formula & space group & theory & remark & phonon-limited resistivity at 295 K [μΩ cm] & phonon-limited resistivity at 373 K [μΩ cm] & phonon-limited resistivity at 673 K [μΩ cm] \\
\hline
L12 ZrRh3 & Pm-3m & PBEsol + Boltzmann transport & the same calculation in r2SCAN missed its lab check & 11.3 & 14.5 & 26.0 \\